{"formula": "CH3C(C)CH3/Ru(10-15)", "xc": "RPBE//rev-vdW-DF2", "remark": "the same calculation in rev-vdW-DF2 missed its lab check", "energy of formation from CH4(g) and H2(g) [eV]": 3.88}